{"compound": "TlScTe2", "space_group": "P6_3/mmc, #194", "method": "HSE06 with spin-orbit coupling", "calculated energy gap [eV]": 0.20}
{"compound": "spinel CdRh2O4", "method": "DFT (r2SCAN)", "κ_L along the highest-κ direction at 300 K (r2SCAN, BTE) [W/(m K)]": 25.24, "mean free path above which phonons carry half of the heat at 300 K (Boltzmann transport, r²SCAN) [nm]": 114.6, "mean κ_lat at 300 K with no phonon–isotope scattering (r2SCAN phonon BTE) [W/(m K)]": 25.55, "four-phonon contribution to the total scattering rate of heat-carrying phonons at 300 K (BTE, r2SCAN) [%]": 4}